Simulation summary

formula	symmetry	theory	result
monoclinic Ca2PtCu intermetallic	P2_1/m, #11	r²SCAN	formation energy -0.62 eV per atom
monoclinic Sc2Ir2Ga3 intermetallic	C2/m, #12	r²SCAN	imaginary part of the interband dielectric function at 0.5 eV 46; imaginary part of the interband dielectric function at 0.75 eV 34; imaginary part of the interband dielectric function at 1 eV 34; imaginary part of the interband dielectric function at 1.25 eV 25; imaginary part of the interband dielectric function at 1.5 eV 18; imaginary part of the interband dielectric function at 2 eV 15
monoclinic copper rhodium selenide (CuRh2Se4)	C2/m, #12	r²SCAN	ρ × λ (worst axis) 31.2 ×10⁻¹⁶ Ω m²
rhombohedral Sc4Rh2ZnGa intermetallic	R-3m, #166	r²SCAN	Sc–Zn nearest-neighbor distance 2.82 angstrom; Sc–Rh nearest-neighbor distance 2.83 angstrom; Sc–Ga nearest-neighbor distance 2.84 angstrom
monoclinic Zn2NpO10P2	C2/m, #12	r²SCAN	formation energy -2.42 eV per atom
Li4MoBr6F	F-43m	HSE06	theoretical lowest direct bandgap 3.19 eV
tetragonal Ca2MgIr4Sn3 intermetallic	P-4m2, #115	r²SCAN	V_zz at the Ca nucleus 1.03 ×10²¹ V/m²; Ca-site field-gradient asymmetry parameter 0.18; Ca quadrupolar coupling constant C_Q (absolute value) 1.02 MHz; position of the highest-frequency peak in the calcium NQR spectrum 0.217 MHz; V_zz at the Mg nucleus 0.20 ×10²¹ V/m²; Mg-site field-gradient asymmetry parameter 0.00
monoclinic rubidium cerium yttrium sulfide (Rb2CeY2S6)	C2/m, #12	HSE06	theoretical electronic band gap 2.58 eV
orthorhombic ZrRuRhZn intermetallic	Pmmm, #47	r²SCAN	formation energy -0.60 eV per atom
tetragonal strontium ruthenium silicide (SrRuSi)	P4/nmm, #129	r²SCAN	imaginary part of the interband dielectric function at 0.5 eV 36; imaginary part of the interband dielectric function at 0.75 eV 35; imaginary part of the interband dielectric function at 1 eV 35; imaginary part of the interband dielectric function at 1.25 eV 19; imaginary part of the interband dielectric function at 1.5 eV 9.0; imaginary part of the interband dielectric function at 2 eV 7.3
monoclinic C3H2Cl3N3	P2_1/c, #14	r2SCAN+rVV10	number of electrons in occupied 2p states per C atom 2.0; centre of gravity of the occupied C 2p states with respect to the top of the valence band -5.16 eV; number of electrons in occupied 1s states per H atom 0.5; centre of gravity of the occupied H 1s states with respect to the top of the valence band -7.44 eV; number of electrons in occupied 2p states per N atom 3.7; centre of gravity of the occupied N 2p states with respect to the top of the valence band -3.55 eV
rhombohedral barium lead fluoride (BaPbF6)	R-3m, #166	r2SCAN shifted to the HSE06 gap	threshold energy for direct absorption of 1 per micrometer 5.79 eV; theoretical E_onset − E_g 0.47 eV; threshold energy for direct absorption of 10 per micrometer 6.22 eV; direct optical absorption coefficient α at λ = 589 nm 0.00 per μm; ideal solar cell efficiency for a 0.5 μm thick absorber with direct absorption only 0.0 %
monoclinic Ca8ZnAl2 intermetallic	C2/m, #12	r²SCAN	elastic stiffness constant C11 42.5 GPa; elastic stiffness constant C12 17.1 GPa; elastic stiffness constant C13 11.5 GPa; elastic stiffness constant C22 52.8 GPa; elastic stiffness constant C23 22.6 GPa; elastic stiffness constant C33 41.5 GPa
ScRhO3	Cmcm	r²SCAN	Rh–O nearest-neighbor distance 2.00 angstrom; Sc–O nearest-neighbor distance 2.08 angstrom
tetragonal Bi2Se2Cl7	P4/n, #85	r2SCAN+rVV10	hole effective mass in the ab plane 5.7 m_e; hole mass parallel to the c-axis 30 m_e
rhombohedral palladium platinum telluride (PdPtTe3)	R-3m, #166	r2SCAN+rVV10	hyperbolic spectral bandwidth Δ(ħω) 0.00 eV; average interband dielectric loss factor ε″ over the 800–2500 nm band 53
cubic francium neptunium iodide (Fr2NpI6)	Fm-3m, #225	r2SCAN+U	Np–I nearest-neighbor distance 3.00 angstrom; Fr–I nearest-neighbor distance 4.28 angstrom
orthorhombic Ta3Nb3W2 intermetallic	Pmmm, #47	r²SCAN	bulk modulus 217 GPa
rhombohedral LaMg3Ni8 intermetallic	R3m, #160	r²SCAN	distance between nearest nickel atoms 2.39 angstrom; Mg–Ni nearest-neighbor distance 2.71 angstrom; La–Ni nearest-neighbor distance 2.86 angstrom
triclinic RbCON4H	P-1, #2	r²SCAN	electron density-of-states effective mass 5.1 m_e; conduction band effective density of states N_c at 300 K 2.9e+20 per cm³; energy separation to the next conduction band 0.15 eV; hole eff. mass 14 m_e; m_h* (DOS) 15 m_e; effective density of states for holes at T = 300 K 1.5e+21 per cm³
C14H13NO2	P-1	r2SCAN+rVV10	formation energy -0.18 eV per atom
monoclinic Ba2Sr intermetallic	Cm, #8	r²SCAN	V/N 63.5 A^3/atom
tetragonal strontium palladium tin arsenide (Sr2Pd4Sn3As)	P-4m2, #115	r²SCAN	V_zz at the Sr nucleus -0.97 ×10²¹ V/m²; Sr-site field-gradient asymmetry parameter 0.02; Sr quadrupolar coupling constant C_Q (absolute value) 7.16 MHz; position of the highest-frequency peak in the strontium NQR spectrum 1.19 MHz; V_zz at the As nucleus -10.8 ×10²¹ V/m²; As-site field-gradient asymmetry parameter 0.00
YGa4	P21/m	r²SCAN	CIE 1976 lightness 81; CIELAB a* (+ red, − green) 1; CIE b* -2; C* (CIELAB color) 2